Computed values

Calculations on a (101)-oriented surface of AlPd2Sr (Pnma, No. 62) with DFT-r2SCAN yield a work function φ of 2.43 eV.

Calculations on the (100) surface of Nb5GaSn2 (I4/mcm) with DFT-r2SCAN yield a work function φ of 4.31 eV.

Calculations on a (112)-oriented surface of V5Ge3 (I4/mcm, No. 140) with DFT-r2SCAN yield a work function φ of 3.99 eV.

With DFT-PBEsol, we obtain for a (10-10)-oriented surface of Nb5Si3B (P63/mcm, No. 193) a work function φ of 4.67 eV.

Calculations on a (110)-oriented surface of A15 Mo3Ge with DFT-r2SCAN yield a work function φ of 4.56 eV.

Calculations on a (20-25)-oriented surface of Co3FeTb2 (R-3m, No. 166) with DFT-r2SCAN yield a work function φ of 3.10 eV.

Calculations on a (001)-oriented surface of PuSb3 (C2/m, No. 12) with DFT-r2SCAN yield a work function φ of 4.27 eV.

With DFT-r2SCAN, we obtain for the (116) surface of YPd2Si2 (I4/mmm) a work function φ of 4.04 eV.

Calculations on the (111) surface of Cr7C3 (Pnma) (no spin) with DFT-PBEsol yield a work function φ of 4.41 eV.

Calculations on a (100)-oriented surface of Rh4Fe3Si (I4/mmm, No. 139) with DFT-r2SCAN yield a work function φ of 4.77 eV.

With DFT-r2SCAN, we obtain for a (001)-oriented surface of MoZr2N2 (P4/nmm, No. 129) a work function φ of 1.54 eV.

With DFT-r2SCAN, we obtain for a (001)-oriented surface of Zr2Y2N3 (C2/m, No. 12) a work function φ of 3.60 eV.

With r2SCAN+rVV10, we obtain for a (10-17)-oriented surface of PtY2Se (R-3m, No. 166) a work function φ of 3.75 eV.

With DFT-r2SCAN, we obtain for a (001)-oriented surface of Ti3Hf2C4 (C2/m, No. 12) a work function φ of 3.31 eV.

Calculations on a (110)-oriented surface of InAc2Te (P4/mmm, No. 123) with DFT-r2SCAN yield a work function φ of 3.23 eV.

Calculations on a (112)-oriented surface of Pt4Ni7 (P-1, No. 2) with DFT-r2SCAN yield a work function φ of 5.04 eV.